Simulation summary

Crystal, Space group, System, Functional, Remark, Result
PdMn2Ta3, #123, -, DFT-PBEsol, "doubtful: the average over energy may be far from the value at the Fermi level itself, and can even change the other way", DOS within ~0.2 eV of EF 0.490 states/eV per atom
AlZnCuSc, #216, -, DFT-r2SCAN, -, DOS within ~0.2 eV of EF 0.267 states/eV per atom; average band velocity magnitude at EF 8.671 10⁵ m/s; Hill-averaged shear modulus GH 54.46 GPa; polycrystalline Young's modulus (Hill) 139.7 GPa; elastic stiffness constant C11 150.2 GPa; elastic stiffness constant C12 85.26 GPa
Nb2CrCN2, #164, -, DFT (LDA), -, DOS within ~0.2 eV of EF 0.396 states/eV per atom; degree of spin polarisation around EF -9.70 %; highest spin moment of any atom 2.076 Bohr magnetons
CoIrHfSc, #216, +1% biaxial strain parallel to (110), DFT-PBEsol, -, DOS within ~0.2 eV of EF 0.613 states/eV per atom; average band velocity magnitude at EF 3.666 10⁵ m/s; degree of spin polarisation around EF 6.10 %; highest spin moment of any atom 0.910 Bohr magnetons; E_MAE (easy axis > 0) 0.013 meV/atom; MAE per unit volume (positive for easy-axis anisotropy) 0.132 MJ/m³
WNi4, I4/m, -3% biaxial strain in the (110) plane, AM05, -, DOS within ~0.2 eV of EF 0.856 states/eV per atom
Ti2ZrN3, #139, -, WC, -, DOS within ~0.2 eV of EF 0.390 states/eV per atom
AlNi2Mg2, #71, shear strain of +6.75% between the [001] and [100] directions, DFT-r2SCAN, -, DOS within ~0.2 eV of EF 0.414 states/eV per atom; ΔE vs. the undeformed cell 10.58 meV/atom; σ_shear 3.314 GPa
Al4Cu2Rh, #65, +1% biaxial strain parallel to (001), DFT-PBEsol, -, DOS within ~0.2 eV of EF 0.243 states/eV per atom; average in-plane stress (σxx + σyy)/2 (tensile > 0) 2.637 GPa
Zr4O2SbS, #187, shear strain of +0.75% between the [0001] and [1-100] directions, DFT-r2SCAN, -, DOS within ~0.2 eV of EF 0.487 states/eV per atom; ΔE vs. the undeformed cell 0.216 meV/atom; σ_shear 0.568 GPa
CuRuCo5, #107, -, DFT-PBEsol, -, DOS within ~0.2 eV of EF 1.113 states/eV per atom; degree of spin polarisation around EF -40.99 %; highest spin moment of any atom 1.707 Bohr magnetons
Cu3BaO4, #65, under uniaxial strain of -2.25% in the [100] direction, OFR2, -, DOS within ~0.2 eV of EF 0.364 states/eV per atom
Ti3Pd5, P4/mmm, at 15 GPa, r2SCAN+SOC, -, DOS within ~0.2 eV of EF 0.588 states/eV per atom